Simulation summary

La2CoRhO6 (C2/m) by r²SCAN+U → n(La 5d) per atom summed over filled states 1.1, centre of gravity of the occupied La 5d states with respect to the Fermi energy -3.79 eV, n(La 4f) per atom summed over filled states 0.2, centre of gravity of the occupied La 4f states with respect to the Fermi energy -2.80 eV, n(Co 3d) per atom summed over filled states 7.1, centre of gravity of the occupied Co 3d states with respect to the Fermi energy -3.34 eV